reactant adduct in the vapor-phase ligand-exchange step WH$_{3}$Br$_{2}$ + BH$_{3}$ → WH$_{4}$Br + BH$_{2}$Br, S = 1/2 / ωB97X-D3(BJ) / tungsten–bromine distance for the bond that the reaction cleaves 2.40 Å / MBO(W–Br) for the bond broken during the reaction 1.17 / boron–hydrogen distance for the bond that the reaction cleaves 1.30 Å / MBO(B–H) for the bond broken during the reaction 0.57 / W–H distance (bond formed in the reaction) 1.90 Å / W-H MBO (bond formed on reaction) 0.38
the transition state of the gas-phase silylation WBr5 + SiHCl3 → W(SiCl3)Br4 + HBr, doublet path / ωB97X-D3(BJ) / breaking tungsten–bromine bond distance 2.68 Å / Mayer bond order for the W-Br bond being cleaved 0.63 / breaking hydrogen–silicon bond distance 1.99 Å / Mayer bond order for the H-Si bond being cleaved 0.16 / r(W–Si) for the bond being formed 2.67 Å / MBO(W···Si) for the bond being formed 0.73